First-principles data

Sc$_{8}$FeCu$_{2}$ (No. 12) by DFT-LDA → density of states within about 0.4 eV of the Fermi level 0.869 states/eV per atom
Cd3Zn3Se5Te (P3m1), +0.8% biaxial strain in the (0001) plane by DFT (PBEsol) → energy relative to the unstrained cell 0.765 meV/atom, mean in-plane stress, positive in tension 0.746 GPa
NaAgF2 (Pmma) by SevenNet-0 (machine-learned potential) (remark: without LO-TO splitting) → highest zone-center phonon 302 cm-1
FeCoPtNi (No. 47) by MACE-MPA-0 (machine-learned potential) → lowest optical phonon at the zone centre (negative if imaginary) 134.5 cm⁻¹